First-principles data

We ran DFT-HSE06 on C3CrSiTi (P3m1) and found that its modulus of rigidity (Hill average) is 41.09 GPa, its Hill Young's modulus E_H is 115.0 GPa, its second-order elastic constant C11 is 338.4 GPa, its second-order elastic constant C12 is 125.2 GPa, its second-order elastic constant C13 is 106.5 GPa and its second-order elastic constant C33 is 350.9 GPa. We ran DFT-PBEsol on CSi3 (Pmn21) and found that its cell volume per atom is 14.6 Å³/atom. When Ru4Ta2W3 (P-3m1) is calculated with DFT-HSE06 (remark: doubtful: it includes the strain energy of another functional's geometry), the formation energy from the elements is -0.04 eV atom⁻¹. We ran DFT-PBEsol on ClI2Li3 (Imm2) ((001)-plane biaxial strain: -1.5%) and found that its elastic strain energy is 0.613 meV/atom and its direction-averaged in-plane stress σ_ip (positive for tension) is -0.245 GPa. We ran DFT-PBEsol on Cl3Li6N (P-3m1) and found that its static dielectric constant κ is 10.4. We ran DD-PBE0 on AlBInP3 (Cm) (under uniaxial strain of -1.2% in the [010] direction) and found that its calculated min. direct gap is 1.146 eV. When F2TeTh (Pmmn) (under uniaxial strain of -0.8% in the [001] direction) is calculated with DFT-HSE06, the calculated min. direct gap is 2.127 eV, the elastic strain energy is 0.325 meV/atom and the uniaxial stress (+ tensile, − compressive) is -0.671 GPa. When V2HfWS8 (Pmm2) is calculated with HSE06+D3(BJ), the N(E) within ~0.4 eV of E_F is 0.131 states/eV per atom, the spin polarization around the Fermi energy is 24.96 %, the modulus of rigidity (Hill average) is 36.41 GPa, the Hill Young's modulus E_H is 90.58 GPa, the largest on-site spin moment is 0.996 μB and the isotropic Poisson ratio (VRH) is 0.244. We ran DFT-HSE06 on AlCuW2 (Pmmm) (remark: doubtful) and found that its average Fermi velocity is 5.477 10⁵ m/s. We ran DFT-r2SCAN on Au2GeHgS2Te2 (C2) and found that its cell volume per atom is 29.0 Å³/atom. We ran PET-OMAD-S+D3(BJ) (machine-learned potential) on AsB4PSb2 (R3m) (remark: without LO-TO splitting) and found that its highest optical phonon frequency at Γ is 775 1/cm. When AlCo4Ti3 (Im-3m) is calculated with DFT-r2SCAN, the N(E) within ~0.2 eV of E_F is 0.454 states/eV per atom, the spin polarization around the Fermi energy is 82.17 % and the largest on-site spin moment is 1.172 μB.